r2SCAN-D4/SMD//B3LYP-D4 gives the aqueous cleavage of the Si-N bond of Si(OH)3-NHSiH3 (a cluster model of silicon nitride) by HF2⁻ (2 further explicit waters, etchant at 1 mol/L, associative path) (remark: this method missed its lab check) a Gibbs free energy of the product complex relative to the separated reactants at 25 °C of -38.8 kJ/mol.

PBE0-D3(BJ)/SMD//B3LYP-D4 predicts that acid-assisted Si–H hydrolysis of Si(OH)3-H in water (acid: H3O⁺) (3 further explicit waters, etchant at 1 mol/L, associative path) (remark: this method missed its lab check; a structure keeps a stray imaginary mode; probably too high, as the hydronium must stay beside the bond) has a Gibbs free energy of the product complex relative to the separated reactants at 25 °C of -37.6 kJ/mol.

r2SCAN-D4/SMD//B3LYP-D4 gives the cleavage of the Ge–Ge bond in the Ge cluster model GeH2(GeH3)-GeH3 by aqueous OH⁻ (no further explicit waters, etchant at 1 mol/L, associative path) (remark: this method missed its lab check; with so few waters the separated reactants lie too high, so the etchant seems too reactive) a Gibbs free energy of the product complex relative to the separated reactants at 25 °C of 23.7 kJ/mol.

DLPNO-CCSD(T)/CBS//B3LYP-D4 plus ωB97M-V/SMD solvation predicts that the cleavage of the Si–O bond in Si(OH)2F-OH by aqueous H2F3⁻ (3 further explicit waters, etchant at 1 mol/L, associative path) (remark: this method missed its lab check) has a Gibbs free energy of the product complex relative to the separated reactants at 25 °C of -21.3 kJ/mol.